HfTe₃O₈ in Ia3̄, cubic
functional: r2SCAN shifted to the HSE06 gap
direct absorption edge (α = 10 μm⁻¹): 5.42 eV
direct-transition absorption coefficient α(589 nm): 0.00 per μm
theoretical maximum power conversion efficiency of a 0.5 μm thick solar cell from direct absorption: 0.0 %

Tl₂MgMnF₆ in Fm3̄m, cubic
functional: r2SCAN+U shifted to the HSE06 gap
direct absorption edge (α = 10 μm⁻¹): 5.79 eV
direct-transition absorption coefficient α(589 nm): 0.00 per μm
theoretical maximum power conversion efficiency of a 0.5 μm thick solar cell from direct absorption: 0.0 %

Rb₂AgAuCl₆ in I4/mmm, tetragonal
functional: r2SCAN+rVV10 shifted to the HSE06 gap
direct absorption edge (α = 10 μm⁻¹): 1.06 eV
theoretical maximum power conversion efficiency of a 0.5 μm thick solar cell from direct absorption: 24.8 %

LiCu3HfSe4 in P-43m
functional: r2SCAN shifted to the HSE06 gap
direct absorption edge (α = 10 μm⁻¹): 3.69 eV
direct-transition absorption coefficient α(589 nm): 0.00 per μm
theoretical maximum power conversion efficiency of a 0.5 μm thick solar cell from direct absorption: 5.3 %

LaInF₆ in Fm3̄m, cubic
functional: r2SCAN shifted to the HSE06 gap
direct absorption edge (α = 10 μm⁻¹): 8.95 eV
direct-transition absorption coefficient α(589 nm): 0.00 per μm
theoretical maximum power conversion efficiency of a 0.5 μm thick solar cell from direct absorption: 0.0 %

Na₆TiCl₈ in R3̄m, rhombohedral
functional: r2SCAN+U shifted to the HSE06 gap
direct absorption edge (α = 10 μm⁻¹): 6.78 eV
direct-transition absorption coefficient α(589 nm): 0.00 per μm
theoretical maximum power conversion efficiency of a 0.5 μm thick solar cell from direct absorption: 0.4 %

Cs4SrNp3O12 in Im-3m
functional: r2SCAN shifted to the HSE06 gap
direct absorption edge (α = 10 μm⁻¹): 3.91 eV
direct-transition absorption coefficient α(589 nm): 0.00 per μm
theoretical maximum power conversion efficiency of a 0.5 μm thick solar cell from direct absorption: 0.6 %

Ba₄CeZr₃O₁₂ in Im3̄m, cubic
functional: r2SCAN shifted to the HSE06 gap
direct absorption edge (α = 10 μm⁻¹): 5.20 eV
direct-transition absorption coefficient α(589 nm): 0.00 per μm
theoretical maximum power conversion efficiency of a 0.5 μm thick solar cell from direct absorption: 0.0 %